DFT results

At the PBE+D3(BJ) level, a Nb dopant on a Sn site (site 2 of 2) in SSeSn in P3m1 (with 12.5% niobium) shows an a of 3.755 Å, a c-axis length of 11.71 Å, a doped-site bond distance d_avg, averaged over the 6 nearest neighbours of 2.565 Å and a volume change per atom of -0.603 %.